r2SCAN+rVV10 run on As2 Sr3 in P3̄m1, #164 finished: shortest Sr–As distance = 3.08 Å
r²SCAN run on Al1 Co2 W1 in P4/mmm, #123 finished: shortest Co–Al distance = 2.47 Å, shortest Co–W distance = 2.61 Å
r2SCAN+rVV10 run on Ac1 Ba2 K1 S4 in P2/m, #10 finished: shortest Ac–S distance = 3.00 Å, shortest Ba–S distance = 3.12 Å, shortest K–S distance = 3.13 Å
r²SCAN run on Ge2 In1 Rh3 in P6₃/mmc, #194 finished: shortest Rh–Ge distance = 2.46 Å, shortest Rh–In distance = 2.83 Å
r²SCAN run on O6 Sb1 Sr2 Zn1 in P2₁/c, #14 finished: shortest Sb–O distance = 1.97 Å, shortest Zn–O distance = 2.05 Å, shortest Sr–O distance = 2.55 Å
r2SCAN+rVV10 run on Cl5 H1 Hg1 Rb2 in Cmc2₁, #36 finished: shortest H–Cl distance = 1.39 Å, shortest Hg–Cl distance = 2.39 Å, shortest Rb–Cl distance = 3.21 Å
r²SCAN run on Ga2 La1 Rh1 in P2₁/m, #11 finished: shortest Rh–Ga distance = 2.61 Å, shortest La–Rh distance = 2.79 Å
r²SCAN run on Fe2 O3 Pr2 S2 in I4/mmm, #139 finished: shortest Fe–O distance = 2.00 Å, shortest Pr–O distance = 2.35 Å, shortest Fe–S distance = 2.61 Å
r²SCAN run on Sr3CaMg2 in P4/mmm finished: shortest Sr–Mg distance = 3.62 Å, shortest Sr–Ca distance = 4.12 Å
r2SCAN+rVV10 run on Br6 La1 Li1 Rb2 in P2₁/c, #14 finished: shortest Li–Br distance = 2.72 Å, shortest La–Br distance = 2.92 Å, shortest Rb–Br distance = 3.43 Å
r2SCAN+rVV10 run on LaSb2 in P21/c finished: shortest Sb–Sb distance = 2.87 Å, shortest La–Sb distance = 3.27 Å
r²SCAN run on Ag5 Ba1 Y4 in P4/mmm, #123 finished: shortest Y–Ag distance = 3.05 Å, shortest Ba–Ag distance = 3.55 Å
r2SCAN+rVV10 run on Ag3 Cl8 In1 in C2/m, #12 finished: shortest Ag–Cl distance = 2.46 Å, shortest In–Cl distance = 2.51 Å
r²SCAN run on TiMoAs in P-62m finished: shortest Mo–As distance = 2.47 Å, shortest Ti–As distance = 2.70 Å
r²SCAN run on Fe1 P1 Sc1 in Pnma, #62 finished: shortest Fe–P distance = 2.41 Å, shortest Sc–P distance = 2.65 Å
r²SCAN run on K1 Na3 O4 Ti1 in P1̄, #2 finished: shortest Ti–O distance = 1.82 Å, shortest Na–O distance = 2.21 Å, shortest K–O distance = 2.83 Å